{"formula": "Pd4Ti3Si4", "sg": "No. 71", "xc": "MACE-MPA-0 (machine-learned potential)", "formation energy [eV per atom]": -0.7}
{"formula": "Sn6PdCo", "sg": "No. 148", "xc": "rev-vdW-DF2", "remark": "doubtful: it includes the strain energy of another functional's geometry", "formation energy [eV per atom]": -0.1}